Computed values

1. monoclinic Ga$_{2}$GeSiO$_{7}$ (Cm, #8): revPBE calculated lowest direct band-gap energy E$_{dir}$ 2.641 eV
2. Zn4HfGeSi2N8 (P1): PET-OMat-S (machine-learned potential) ΔE$_{f}$ -0.69 eV/atom
3. Ge6Si5C (P3m1), at 10 GPa: GGA-PBEsol near-Fermi-level density of states (DOS, window half-width ≈ 0.4 eV) 0.110 states/eV per atom
4. rhombohedral Hg$_{2}$STe (R3m, #160): RPBE lowest optical-branch frequency at the BZ center (negative for an imaginary mode) 22.03 cm^-1
5. trigonal InScN$_{2}$ (P3m1, #156): GGA-PBEsol static ε$_{r}$ 13.0
6. SnGeSi6 (R3m), +1.2% biaxial strain in the (0001) plane: GGA-PBEsol cell volume per atom 22.4 Å³ per atom
7. rhombohedral BaTiO$_{3}$ (R3m, #160), -4.5% uniaxial strain along [0001], other dimensions held: rSCAN calculated band-gap energy 2.37 eV; vs experimental value: unstrained BaTiO3 (perovskite, P4mm): band gap = 3.3 eV (approximate)
8. half-Heusler LuNiSb (F$\bar{4}$3m, #216): r²SCAN (remark: without LO-TO splitting) highest phonon wavenumber at q = 0 (without LO–TO splitting) 189 cm^-1
9. tetragonal ThCu$_{2}$Sn$_{2}$ (P4/nmm, #129), +2% biaxial strain in the (001) plane, other dimensions held: r²SCAN (remark: doubtful) shortest bond length from Th to its first coordination sphere 3.372 Å
10. PtTe, sheet: SevenNet-0 (machine-learned potential) (remark: without LO-TO splitting) highest phonon wavenumber at q = 0 (without LO–TO splitting) 138 cm^-1
11. BaSrV2O7 (Immm): r²SCAN total magnetic moment per atom 0.00 μB/atom
12. rhombohedral HfZrC$_{2}$ (R$\bar{3}$m, #166): RPBE near-Fermi-level density of states (DOS, window half-width ≈ 0.4 eV) 0.152 states/eV per atom
13. CuAl2-type CrSb$_{2}$, spins alternating (001) planes: MS2 (remark: doubtful: it includes the strain energy of another functional's geometry) total energy with respect to the ferromagnetically initialized calculation 144.4 meV per Cr atom
14. InGaY2N4 (P-42m), -1.5% biaxial strain in the (100) plane: PBE0@PBE calculated band-gap energy 2.22 eV
15. orthorhombic Sb$_{2}$WO$_{6}$ (Aea2, #41), +4.5% biaxial strain in the (010) plane: GGA-PBEsol average in-plane stress (σ$_{xx}$ + σ$_{yy}$)/2 (tensile > 0) 2.664 GPa
16. InBNP (P3m1): r2SCAN+D3(BJ)-ATM stiffness matrix element C44 51.36 GPa, polycrystalline Poisson's ratio ν (Hill average) 0.260, v$_{L}$ (polycrystal) 6.931 km s⁻¹, polycrystalline shear wave velocity 3.946 km s⁻¹, θ$_{D}$ from the mean sound velocity 544.8 K
17. InGaAlP3 (Cm), -4.5% uniaxial strain along [010]: HSE06@PBE calculated band-gap energy 1.86 eV
18. orthorhombic TiTa$_{2}$NbC$_{4}$ (Cmmm, #65), +6.75% shear strain between [100] and [001]: r²SCAN calculated band-gap energy 0.00 eV
19. WMoTe4 (P21/m): optB88-vdW near-Fermi-level density of states (DOS, window half-width ≈ 0.4 eV) 0.333 states/eV per atom
20. rock-salt CsBr (Fm$\bar{3}$m, #225), at 2 GPa: GGA-PBEsol static ε$_{r}$ 4.9; vs experimental value: CsBr (CsCl type, Pm-3m) at ambient pressure: static permittivity = 6.51
21. tetragonal Al$_{5}$P$_{4}$Bi (I$\bar{4}$, #82): PET-OMat-S (machine-learned potential) K$_{0}$ 70 GPa
22. tetragonal Li2TiMoO6 (P4/mmm): r²SCAN ΔE$_{f}$ -2.41 eV/atom
23. Sr5Cr5Si6 (Cm), on the lattice of Sr5Mo5Si6: GGA-PBEsol (remark: doubtful) near-Fermi-level density of states (DOS, window half-width ≈ 0.4 eV) 0.604 states/eV per atom, spin polarisation of the electronic states near the Fermi level 10.34 %, largest single-site spin moment (m$_{max}$) 2.075 μ_B
24. L12 MgAg$_{3}$: GGA-PBEsol near-Fermi-level density of states (DOS, window half-width ≈ 0.2 eV) 0.285 states/eV per atom, mean Fermi speed 11.96 10⁵ m/s